DFT results

## triclinic Ge4Se3S (P-1), N replacing Se, chemically ordered alloy, 2i site, 3 Ge neighbors, mean bond length 2.56 Å
HSE06 results
remark: this charge state isn't settled
shortest N–Ge separation, defect charge +1: 1.91 angstrom
Δr(N) from the lattice site, q = +1: 0.61 angstrom